crystal & space group & method & result \\
\hline
C$_{13}$H$_{10}$BrNO & P$\bar{1}$ & r²SCAN+rVV10 & EFG tensor eigenvalue V$_{zz}$ for O -15.3 ×10²¹ V/m²; η$_Q$(O) 0.27; magnitude of the O quadrupole coupling constant 9.45 MHz; O NQR frequency ν$_{NQR}$ (highest line) 2.80 MHz; EFG tensor eigenvalue V$_{zz}$ for N -7.27 ×10²¹ V/m²; η$_Q$(N) 0.25 \\
TiRhAs & Pnma & r²SCAN & EFG tensor eigenvalue V$_{zz}$ for As 2.54 ×10²¹ V/m²; η$_Q$(As) 0.42; magnitude of the As quadrupole coupling constant 19.1 MHz; As NQR frequency ν$_{NQR}$ (highest line) 9.81 MHz \\
KTlBeI$_4$ & P2$_1$/m & r²SCAN+rVV10 & EFG tensor eigenvalue V$_{zz}$ for Be -0.033 ×10²¹ V/m²; η$_Q$(Be) 0.71; magnitude of the Be quadrupole coupling constant 0.042 MHz; Be NQR frequency ν$_{NQR}$ (highest line) 0.023 MHz \\
TaNb$_4$Au & P2/m & r²SCAN & EFG tensor eigenvalue V$_{zz}$ for Ta -5.16 ×10²¹ V/m²; η$_Q$(Ta) 0.06; magnitude of the Ta quadrupole coupling constant 395 MHz; Ta NQR frequency ν$_{NQR}$ (highest line) 84.7 MHz \\
BiCm$_3$O$_3$ & C2/m & r²SCAN & EFG tensor eigenvalue V$_{zz}$ for Bi -8.20 ×10²¹ V/m²; η$_Q$(Bi) 0.90; magnitude of the Bi quadrupole coupling constant 83.7 MHz; Bi NQR frequency ν$_{NQR}$ (highest line) 13.0 MHz \\
Ca3EuN2I2 & Pm & r²SCAN & EFG tensor eigenvalue V$_{zz}$ for Eu 6.62 ×10²¹ V/m²; η$_Q$(Eu) 0.15; magnitude of the Eu quadrupole coupling constant 145 MHz; Eu NQR frequency ν$_{NQR}$ (highest line) 43.2 MHz \\
ScMnRh2 & P4/mmm & r²SCAN & EFG tensor eigenvalue V$_{zz}$ for Sc -0.52 ×10²¹ V/m²; η$_Q$(Sc) 0.00; magnitude of the Sc quadrupole coupling constant 2.79 MHz; Sc NQR frequency ν$_{NQR}$ (highest line) 0.598 MHz; EFG tensor eigenvalue V$_{zz}$ for Mn 0.46 ×10²¹ V/m²; η$_Q$(Mn) 0.00 \\
CaYPt$_{10}$ & Pmmm & r²SCAN & EFG tensor eigenvalue V$_{zz}$ for Ca 3.32 ×10²¹ V/m²; η$_Q$(Ca) 0.02; magnitude of the Ca quadrupole coupling constant 3.27 MHz; Ca NQR frequency ν$_{NQR}$ (highest line) 0.702 MHz; EFG tensor eigenvalue V$_{zz}$ for Y 10.2 ×10²¹ V/m²; η$_Q$(Y) 0.05 \\
Ti$_3$ZnGa$_4$ & Pmna & r²SCAN & EFG tensor eigenvalue V$_{zz}$ for Zn 4.06 ×10²¹ V/m²; η$_Q$(Zn) 1; magnitude of the Zn quadrupole coupling constant 12.0 MHz; Zn NQR frequency ν$_{NQR}$ (highest line) 3.17 MHz \\
YAgAu & I4mm & r²SCAN & EFG tensor eigenvalue V$_{zz}$ for Y 0.39 ×10²¹ V/m²; η$_Q$(Y) 0.00; EFG tensor eigenvalue V$_{zz}$ for Ag -2.14 ×10²¹ V/m²; η$_Q$(Ag) 0.00 \\
triclinic C12H16I3KMnO15 & P1 & r²SCAN+U+rVV10 & EFG tensor eigenvalue V$_{zz}$ for K -2.49 ×10²¹ V/m²; η$_Q$(K) 0.63; magnitude of the K quadrupole coupling constant 3.63 MHz; K NQR frequency ν$_{NQR}$ (highest line) 1.93 MHz; EFG tensor eigenvalue V$_{zz}$ for Mn -3.09 ×10²¹ V/m²; η$_Q$(Mn) 0.52 \\
La$_2$MgNiBi & P4/mmm & r²SCAN+rVV10 & EFG tensor eigenvalue V$_{zz}$ for Bi -3.24 ×10²¹ V/m²; η$_Q$(Bi) 0.00; magnitude of the Bi quadrupole coupling constant 33.1 MHz; Bi NQR frequency ν$_{NQR}$ (highest line) 5.51 MHz \\
C$_5$H$_4$ClIN$_4$O & P2$_1$/c & r²SCAN+rVV10 & EFG tensor eigenvalue V$_{zz}$ for O -14.3 ×10²¹ V/m²; η$_Q$(O) 0.81; magnitude of the O quadrupole coupling constant 8.83 MHz; O NQR frequency ν$_{NQR}$ (highest line) 2.41 MHz; EFG tensor eigenvalue V$_{zz}$ for I 114 ×10²¹ V/m²; η$_Q$(I) 0.16 \\
Sr$_2$FeGa$_3$ & P6$_3$/mmc & r²SCAN & EFG tensor eigenvalue V$_{zz}$ for Sr 4.31 ×10²¹ V/m²; η$_Q$(Sr) 0.00; magnitude of the Sr quadrupole coupling constant 31.8 MHz; Sr NQR frequency ν$_{NQR}$ (highest line) 5.30 MHz; EFG tensor eigenvalue V$_{zz}$ for Fe -5.05 ×10²¹ V/m²; η$_Q$(Fe) 0.00 \\
Zr$_3$Pd & Pm$\bar{3}$n & r²SCAN & EFG tensor eigenvalue V$_{zz}$ for Zr 13.8 ×10²¹ V/m²; η$_Q$(Zr) 0.00; magnitude of the Zr quadrupole coupling constant 58.7 MHz; Zr NQR frequency ν$_{NQR}$ (highest line) 17.6 MHz; EFG tensor eigenvalue V$_{zz}$ for Pd 0.00 ×10²¹ V/m² \\
SrMg$_2$BiSb & P3m1 & r²SCAN+rVV10 & EFG tensor eigenvalue V$_{zz}$ for Sr -0.40 ×10²¹ V/m²; η$_Q$(Sr) 0.00; magnitude of the Sr quadrupole coupling constant 2.96 MHz; Sr NQR frequency ν$_{NQR}$ (highest line) 0.493 MHz; EFG tensor eigenvalue V$_{zz}$ for Bi 4.07 ×10²¹ V/m²; η$_Q$(Bi) 0.00 \\